formula, symmetry, system, functional, remark, ²⁹Si Fermi contact term [MHz], anisotropic ²⁹Si hyperfine constant b (A∥ = a + 2b) [MHz]
diamond cubic Si, Fd-3m, "B on Si's site next to a vacancy of Si, charge -1, spin 1, about C3v symmetry, nucleus: Si with 4 Si at 2.36 to 2.37 Å, 3.97 Å from the atom with the most spin, mean of 3 alike", DD-PBE0 on HSE06 geometries, the isotropic part lacks core polarization, -10.3, -1.66